[r2SCAN meta-GGA] W3ReB4 in Imm2: theoretical density = 15.82 g/cm^3, cohesion energy = 7.32 eV per atom, density of states at the Fermi energy = 0.375 per eV per atom
[HSE06 hybrid DFT] La3O6B in Cmc2_1: theoretical band gap E_g = 3.83 eV
[r2SCAN meta-GGA] CaMgAl in Imma: solar absorption efficiency of a flat surface = 30 %, LSPR quality factor −ε′/ε″ (λ = 633 nm) = 0.81, reflectance at 633 nm = 70 %, daylight transmittance at a film thickness of 10 nm = 33 %, reflectance difference between polarizations at 633 nm = 11 points, E_p,mid/E_p,max of the three principal plasma energies = 0.77
[r2SCAN meta-GGA] In2RhBa in Cmcm: frequency of the highest optical mode at q = 0 neglecting LO–TO splitting = 157 cm^-1, wavenumber of the softest optical phonon = 62 cm^-1, ν(Ba) for oscillation in unison with its own images = 82 cm^-1